| compound | space group | case | method | calculated largest energy gap near the Fermi level [eV] | calculated gap between the highest occupied and lowest unoccupied levels [eV] |
|---|---|---|---|---|---|
| ordered W0.5Mo0.5S0.5Se1.5 | Pmn2_1 | neutral selenium-site vacancy (site 3 of 3), calculated in a cell of 24 atoms | HSE06@PBE | 0.767 | 0.767 |
| ordered Sn1.5GeSi0.5N4 | Pm | - | LDA | 1.012 | 1.012 |
| CuPt-ordered Ga0.5Al0.5As | - | silicon replacing arsenic (next to 1 Al and 3 Ga), 1 in every 14 substituted | PBE+D3(BJ) | 0.755 | 0.000 |
| ordered PbZr0.5Ti0.5O3 | P4mm | nitrogen replacing oxygen (next to 1 Ti), dopant: N, 8.33% | GGA-PBEsol | 1.680 | 0.000 |
| Na2MgC2O6 | R-3 | Li substituting for Na, 1 in 8 | GGA-PBEsol | 4.446 | 4.446 |
| 2H-MoS2 | - | tungsten replacing molybdenum, 1 in every 8 substituted | GGA-PBE | 0.780 | 0.780 |
| LaYO3 | R32 | - | LDA | 3.728 | 3.728 |
| HfSi2N4 | Cc | oxygen replacing nitrogen (site 1 of 4), dopant: O, 12.5% | r²SCAN | 1.785 | 0.000 |